First-principles data

Compound  System  Theory  Remark  Result
Imma BaAg2(011) on P63/mmc BN(0001)  -  r²SCAN+rVV10 with HSE06 band edges  this method failed a lab check: a barrier's change between two metals on one substrate  Φ_Bn 0.59 eV; Φ_Bp 4.93 eV
Ti3Ge(100)/ferroelectric orthorhombic HfO2(100)  -  r²SCAN+rVV10 with HSE06 band edges  this method failed a lab check: a barrier's change between two metals on one substrate  Φ_Bn 1.44 eV; Φ_Bp 4.60 eV
AlGaAs2(001) covered by TiNi2Ga  -  r²SCAN with HSE06 band edges  this method failed its lab check  Φ_Bn 0.67 eV; Φ_Bp 1.07 eV
As substituting for Si at the NiSi(100)/Si(111) interface  1.3·10¹⁴ at./cm²  HSE06  a nearly equal site gives another shift; an idealized interface; the same calculation in r2SCAN failed its lab check  electron injection barrier at the contact 0.39 eV; Schottky barrier height to p-type material, φ_Bp 0.76 eV